{"formula": "ZnSiN2", "sg": "P3m1", "xc": "HSE06", "theoretical bandgap energy [eV]": 2.07}
{"formula": "In3Al2P2Sb3", "sg": "R3m", "xc": "HSE06", "theoretical bandgap energy [eV]": 0.29}
{"formula": "IrN2", "sg": "P21/c", "xc": "HSE06", "theoretical bandgap energy [eV]": 1.18}
{"formula": "Cd2Hg4STe5", "sg": "P3m1", "case": "under uniaxial strain of +0.5% in the [1-100] direction", "xc": "PBE0", "theoretical bandgap energy [eV]": 0.48}
{"formula": "Pd3Cu5", "sg": "Cmmm", "case": "+2.4% uniaxial strain along [001]", "xc": "LDA", "theoretical bandgap energy [eV]": 0.00}
{"formula": "AlB2-type ZrB2", "case": "(10-10)-plane biaxial strain: +1%, cell clamped out of plane", "xc": "HSE06", "theoretical bandgap energy [eV]": 0.00}
{"formula": "GaAl2P2As", "sg": "P3m1", "case": "+2.25% biaxial strain in the (0001) plane, other dimensions held", "xc": "PBEsol", "theoretical bandgap energy [eV]": 1.20}
{"formula": "AlB2", "sg": "P6/mmm", "case": "-0.5% uniaxial strain along [0001]", "xc": "HSE06", "theoretical bandgap energy [eV]": 0.00}